First-principles data

1. β-gallium oxide, iron-lithium pair (Fe(Ga)–Li(i)), in its lowest form at each charge: DD-r²SCAN (remark: the pair may not be bound; not checked against measurements) transition level above valence band (+2/+1) 0.63 eV, pressure coefficient of the transition level's height above the valence band (+2/+1) 14 meV/GPa, pressure coefficient of the transition level's depth below the conduction band (+2/+1) 31 meV/GPa
2. phenol adsorbed on bare monoclinic ZrO2(-111), coverage 0.75 per nm², intact: r²SCAN+rVV10 (remark: at best metastable, as a reacted form is lower in r2SCAN+rVV10) adsorption energy (negative if bound) -1.64 eV
3. tetragonal lead titanate (P4mm), nitrogen atom occupying an oxygen lattice site (N(O)), on the 2c site with 2 Ti neighbours at a mean 1.97 Å: r²SCAN with HSE06 band edges (remark: a charge may not be stable; an unsure finite-size correction; the host's gap is unsure; this method missed its lab check) transition level above valence band (+5/+3) 0.26 eV, transition level below conduction band (+5/+3) 2.80 eV
4. Si(110) terminated with one F per outermost Si atom, etch step Br(g) → Br (on its neighbour Si), with the surface's Si-Si parted (the first reaction of Br• near the Si-Si chain bond of (*Si)(*SiF)2SiF), 1.25 nm² cell: HSE06-D3(BJ)//r²SCAN+rVV10 (remark: not checked against measurements; without the halogen atom's spin-orbit coupling) reaction energy (from the separated reactants to the product) -1.17 eV
5. 3-atom Zn cluster on bare Ta-terminated θ-TaN(0001), unreacted with the surface: DFT (PBEsol) (remark: the same calculation in r2SCAN+rVV10 missed its lab check; the heaped form may be barely stable, or a saddle) energy of the heaped or upright form less the flat-lying form 1.31 eV
6. Ir(111) (clean), band of the in-plane vibration of H bonded to three Ir (the higher in wavenumber of 2 such; one mode per cell) at the reacting site after the step Ru(EtCp)2 → C14H17Ru* + H* (Ru(EtCp)2 dissociates at a C-H bond of an ethyl's CH3), 1.0 nm² cell: r²SCAN+rVV10 (remark: such values missed their lab check in r2SCAN+rVV10; the product may have lower forms) harmonic wavenumber 725 cm-1, harmonic wavenumber with D in place of H 513 cm-1
7. wurtzite Al0.86B0.14N(0001) sandwiched between short-circuited N-terminated WN(0001) electrodes, 8 cation planes thick, ordered alloy with zigzag chains of the rarer cation, NiAs-type WN strained to fit the film, abrupt single-domain model: LDA on r²SCAN+rVV10 geometries (remark: not checked against measurements; the electrode is strained by up to 5.5%; an electrode reconstructed) out-of-plane electric field in the film (negative if it opposes the polarization) 2.6 MV/cm
8. HfO2 on GaN(0001), Ga atom (bonded to 3 N at 1.92 to 1.95 Å and 1 O at 1.97 Å; 4.0 Å from the defect's centre; 0.9 Å into the GaN from the interface at the Ga face (0001) of GaN) at an O vacancy (charge +2; 2.5 Å into the amorphous HfO2 from the interface at the Ga face (0001) of GaN) in a stack: r²SCAN ΔSCF on HSE06 geometries (remark: atoms' shifts narrowly missed their lab check; one small model of the interface) core-level Ga 2p binding-energy shift (relative to the same atom without the defect) 0.60 eV
9. gas-phase abstraction Al(CH3CH(CH3)O)(CH3)2 + F → Al(CH3CH(CH3)O)(CH2)(CH3) + HF: transition-state theory with Eckart tunneling on r²SCAN-D4//ωB97X-D3(BJ) (remark: in ωB97M-V at 300 °C it's limited by collisions, so only an upper bound; overstated, as the saddle lies below the reactants; the pair may be trapped as a complex) log10 of the rate constant in cm³ molecule⁻¹ s⁻¹ (100 °C, high-pressure limit) -9.3, log10 of the rate constant in cm³ molecule⁻¹ s⁻¹ (200 °C, high-pressure limit) -9.2, log10 of the rate constant in cm³ molecule⁻¹ s⁻¹ (300 °C, high-pressure limit) -9.2, log10 of the rate constant in cm³ molecule⁻¹ s⁻¹ (400 °C, high-pressure limit) -9.1
10. dissociation of Mo(HI)(NH)I* into Mo(NH)I* and HI* on Mo/N-terminated β-Mo2N(001): optB88-vdW//rev-vdW-DF2 (remark: this method puts whole depositions too far uphill; the program warned about an electronic state) reaction energy (each species adsorbed separately) -0.31 eV
11. near-interface H interstitial in Si3N4/Si(111), 0.6 Å into the amorphous Si3N4 from interface 1, bonded to 1 N at charge +1, bonded to 1 Si at charge -1: hybrid DFT (HSE06) (remark: one site in one model; a metastable level; its rebonding leaves an atom further out short of a bond; this method missed its lab check) transition level above valence band of Si (0/-1) 0.25 eV, transition level below conduction band of Si (0/-1) 0.87 eV, transition level above valence band of amorphous Si3N4 (0/-1) 1.74 eV, transition level below conduction band of amorphous Si3N4 (0/-1) 2.70 eV
12. single Nb adatom on bare W-terminated WC(0001): transition-state theory on RPBE with r²SCAN+rVV10's prefactor (remark: the same calculation in r2SCAN+rVV10 missed its lab check on barriers) rate per path of hopping in the easiest direction (25 °C) 1.8e+06 s⁻¹, rate per path of hopping in the easiest direction (100 °C) 3.2e+07 s⁻¹, rate per path of hopping in the easiest direction (250 °C) 8.4e+08 s⁻¹, rate per path of hopping in the easiest direction (400 °C) 5.2e+09 s⁻¹
13. K atom inserted into amorphous Ta50N32O18, relaxed from the largest voids, mean over sites: RPBE on r²SCAN geometries (remark: not checked against measurements; a learned potential made the glass; the glass settled further at some sites) solution energy (against bulk K) 0.46 eV
14. wurtzite aluminum nitride (P63mc), sulfur-vacancy pair (S(N)–V(N)), charge -1, spin 1/2, about C1 symmetry, nucleus: Al with 2 N at 1.97 to 2.00 Å, 1 S at 2.33 Å and 1 Al at 2.45 Å, 2.81 Å from the atom with the most spin: hybrid DFT (HSE06) quadrupole coupling eQVzz/h of ²⁷Al -9.17 MHz, field-gradient asymmetry η 0.70, net spin on the atom (in its Voronoi cell) 0.189 electrons, net s spin on the atom (in its PAW sphere) -0.002 electrons, net p spin on the atom (in its PAW sphere) 0.030 electrons, net d spin on the atom (in its PAW sphere) 0.022 electrons
15. interstitial O in a-InGaZnO4 at a reduced density of 4.75 g/cm³, at a site where it rests at charge 0 as a peroxide ion, with O bonded to In at 2.17 Å, In at 2.25 Å, and O bonded to Zn at 2.09 Å, In at 2.16 Å, Fermi level at the conduction band minimum, against ½O2: HSE06 (relaxed in HSE06) (remark: a learned potential made the glass; not checked against measurements, and a related check on crystals missed; one site in one model; includes a lasting rearrangement of the glass) formation energy (charge -2) -1.77 eV
16. zincblende gallium phosphide, rhenium atom occupying a gallium lattice site (Re(Ga)), net spin 1 μB at charge +1 and 0 μB at charge 0: hybrid DFT (HSE06) (remark: such values missed their lab check) relaxation energy (charge +1, from the geometry of charge 0) 0.09 eV, Huang Rhys factor (charge +1, from the geometry of charge 0) 3.3, effective phonon energy (charge +1, along the +1/0 configuration coordinate) 24 meV, relaxation energy (charge 0, from the geometry of charge +1) 0.09 eV, Huang Rhys factor (charge 0, from the geometry of charge +1) 3.3, effective phonon energy (charge 0, along the +1/0 configuration coordinate) 25 meV